reactant complex of the gas-phase reaction Ru(C2H5)Cp(CO) + SiF(OH)(OSiH3)2 → RuH(OSiF(OSiH3)2)(C2H5)Cp(CO), singlet; second reactant: a molecular model of a silanol beside a fluoride; surface modeled: silica
functional: ωB97X-D3(BJ)
ΔS with respect to the free reactants at 298 K and 1 bar: -205.5 J/(mol K)
q_Hirshfeld (first reactant fragment): 0.14 e

adsorbed CCHCHC on W(110)
functional: rev-vdW-DF2
remark: this method missed its lab check
ΔE_form (ref. CH4(g) and H2(g)): 2.58 eV

Ru(cyclo[CCHCHCHCHCH])(chd)* → Ru(chd)* + cyclo[CCHCHCHCHCH]* on Ru(10-15), chd: 1,3-cyclohexadiene
functional: RPBE//rev-vdW-DF2
activation energy from the adsorbed reactant: 1.06 eV

ZnO, As on the O site (AsO), charge +1, spin 1, about C1 symmetry, nucleus: Zn with 3 O at 1.93 to 1.94 Å and 1 As at 2.47 Å, 2.47 Å from the atom with the most spin
functional: DD-PBE0 on HSE06 geometries
⁶⁷Zn quadrupolar coupling constant CQ: 40.4 MHz
Voronoi atomic spin population ρ: 0.088 electrons

SiC (P6_3mc, #186), one Zr atom replacing one Si atom at the (5,3)-type triple Shockley SF on (0001), 4H polytype, Zhdanov notation read towards the Si face, charge state 0
functional: HSE06 on r2SCAN geometries (VASP)
remark: not checked against measurements
segregation energy at the site closest to the fault plane (relative to the bulk cubic site, negative if bound): 0.215 eV
minimum segregation energy over sites near the fault (with respect to the cubic site in the bulk, negative for attraction): 0.014 eV

gaseous SiHCl2I, name: dichloroiodosilane
functional: ωB97X-D3(BJ)
r(Si-H): 1.467 Å
Si–Cl interatomic distance (central atom to ligand): 2.031 Å
r(Si-I): 2.395 Å
Cl–Si–Cl angle: 109 degrees
bond angle ∠(Cl–Si–H): 109 degrees
bond angle ∠(Cl–Si–I): 110 degrees

reaction 3 Mo(PF3)6(g) + 2 SiH2Cl2(g) → Mo3Si(s) + SiCl4(g) + 18 PF3(g) + 2 H2(g)
functional: ωB97M-V with measured sublimation enthalpies and rev-vdW-DF2's formation energy of the solid
remark: this method missed its lab check
ΔH_rxn(298 K): 5.27 eV

Al(CH3)* + H* → Al* + CH4* on the Co(0001) surface
functional: r2SCAN+rVV10//rev-vdW-DF2
remark: the same calculation in rev-vdW-DF2 missed its lab check
barrier height from the separately adsorbed reactants: 2.22 eV

an O vacancy near the interface of amorphous Al2O3 on amorphous InGaZnO4, 0.4 Å into the amorphous Al2O3 from interface 2, total charge +1, reaction: H in the O vacancy → the vacancy + H on a nearby anion
functional: DFT-r2SCAN
remark: one path at one site in one model; not checked against measurements
ETS − EIS: 1.58 eV

amorphous indium gallium zinc oxide with an atomic ratio of In:Ga:Zn = 1:3:2, Zn atom (bonded to 4 O; 2.57 Å from the defect) at interstitial H (charge -1; as a hydroxyl; nearest metals Ga at 2.3 Å, Zn at 2.6 Å, Ga at 2.7 Å, Zn at 2.9 Å and Zn at 3.3 Å)
functional: DFT-r2SCAN
remark: not checked against measurements; a learned potential made the glass; metals trap two of the electrons, and in HSE06 such forms are almost never as stable as charge +1; without the cell's charged background, about 0.2 eV higher per unit of positive charge; with the core hole its sign may differ
initial-state Zn 1s core-level shift (CLS) from the mean Zn binding energy in the defect-free film: 0.19 eV
initial-state zinc 1s core-electron binding energy minus that of the same atom without the defect: 0.30 eV

Mo (110), bare, reaction [O]* + MoO2Cl2 → Cl* + [O]MoO2Cl* at a full inhibitor layer of acetic acid (bound by AcOH → C2H3O* + O* + ½ H2; 3.9 per nm²), supercell area 1.54 nm², p_gas = 10 Pa
functional: transition-state theory on r2SCAN+rVV10
remark: not checked against measurements; an unconfirmed saddle; with estimated vibrations
log10 A (s⁻¹), reaction from the adsorbed state, 400 °C: 13.2
log10 of the rate constant from the adsorbed state in s⁻¹ at 400 °C: 2.8

a-InGaZnO4 (cooling rate 3 K/ps), O atom (bonded to 2 In, 1 Ga and 1 Zn at 1.86 to 2.30 Å), melt-quench model no. 7, without defects
functional: LAK on r2SCAN geometries
remark: such values missed their lab check; a learned potential made the glass
¹⁷O quadrupole coupling C_Q (eQV_zz/h): -2.03 MHz

Si(100)-(2×1), with one NH2 and one H on each dimer, and every NH2 on the same side of the row, band of the bend of NH bonded to Hf and Si (the higher in wavenumber of 2 such; one mode per cell) at the reacting site after the step N-H* + HfCl4 → N-HfCl3* + HCl, 1.2 nm² cell
functional: DFT-PBEsol
remark: not checked against measurements; the product may have lower forms
IR intensity per cell with the field normal to the surface: 29 km/mol

the reaction CH2OH* → HCHO* + H* on Si-terminated IrSi(011) (axes b < a < c)
functional: rev-vdW-DF2
remark: this method missed its lab check
activation energy from the adsorbed reactant: 0.45 eV

Ir on Ru's site in amorphous Ru37Ta37N26, mean over sites
functional: PBEsol on r2SCAN geometries
remark: not checked against measurements; a learned potential made the glass; only 2 sites gave a value
substitution energy relative to bulk Ir and bulk Ru: -0.39 eV

HNMe2 adsorbed on hydroxylated monoclinic HfO2(001), with 7.6 bridging OH per nm², coverage 0.95 × 10¹⁴ cm⁻², molecular state
functional: ωB97M-V//r2SCAN+rVV10
remark: not checked against measurements
adsorption energy, defined as E(adsorbate/surface) − E(surface) − E(free adsorbate): -1.23 eV

the gas-phase reaction Mg(acac)2(py) → Mg(acac)2 + pyridine, acac: acetylacetonato, py: pyridine
functional: a collision-limit estimate on r2SCAN-D4//PBE0-D3(BJ)
remark: not checked against measurements
common logarithm of an upper bound on the high-pressure-limit rate constant in s⁻¹ at 200 °C: 11.3
common logarithm of an upper bound on the high-pressure-limit rate constant in s⁻¹ at 300 °C: 12.5

gaseous PdBr, name: palladium monobromide
functional: ωB97X-D3(BJ)
ZPE: 0.016 eV
harmonic vibrational frequency: 263 cm-1

fluorinated alpha-Al2O3(0001), 10.2 F/nm², reaction AlCl* + F* + SiCl4(g) → AlCl2* + SiFCl3(g) at a top Al atom (originally bonded to 3 F and 3 O), rebuilt surface structure, A_cell = 1.37 nm²
functional: HSE06-D3(BJ)//r2SCAN+rVV10
remark: not checked against measurements; a state may be metastable; the starting site has a lower form; the surface has many rebuilt forms, and lower ones may exist
reaction energy of the ligand uptake step: -0.16 eV

polar Pca2₁ HfO2 with cation-site fractions of 12.5% Gd and 12.5% Nb, fully relaxed Hf24Gd4Nb4O64 supercell, one special quasi-random structure
functional: HSE06 on r2SCAN+rVV10 geometries
remark: not checked against measurements; 4f levels left out
computed band-gap energy (counting any defect levels): 4.54 eV

the gas-phase ion-pair formation e⁻ + (CF3CO)2O → CF3C(O)OCO⁻ (as loosely held pieces) + CF3⁺ + e⁻, parent molecule: trifluoroacetic anhydride
functional: ωB97M-V//ωB97X-D3(BJ)
remark: not checked against measurements
thermochemical onset at 0 K: 8.52 eV

beta-Ga2O3 (C2/m, #12), complex of S on the O site and an O-site vacancy (SO–VO), charge 0, on the O site with 3 Ga at 1.84 to 1.94 Å, atom: O with 3 Ga at 1.84 to 1.96 Å, 2.8 Å from the defect
functional: HSE06 ΔSCF on r2SCAN geometries
remark: such values missed their lab check
ΔEB(O 1s) relative to the same site in the perfect lattice: 0.18 eV
O 1s binding energy minus its site-averaged value in the defect-free lattice: -0.05 eV

Ta3Ga2 (P4/mbm, #127), relaxed using the r2SCAN functional
functional: PBEsol + Boltzmann transport with a constant mean free path
remark: the same calculation in r2SCAN missed its lab check; so anisotropic that a polycrystal's value can lie far from the mean
apparent charge-carrier density from the modulus of the mean Hall constant at 295 K: 2.47 ×10²² cm⁻³
Hall mobility μH at 295 K per nanometer of mean free path: 1.35 cm2/V·s

hydrogenated amorphous silicon-carbon alloy (a-SiC:H) with 42 at.% H (model composition Si40C44H60), reaction Si-C + HF → Si-F + H-C of one molecule with one Si-C bond, for one 1.9 Å bond chosen for a low-energy transition state, attacked Si bonded to 4 C, leaving C bonded to 4 Si at 86°, 121° and 122° to that bond
functional: transition-state theory on r2SCAN+rVV10
remark: not checked against measurements; the glass is a bond-switching model; no tunnelling or back reaction
log10 of the attempt frequency in s⁻¹ at 900 °C, including the zero-point energy factor: 12.6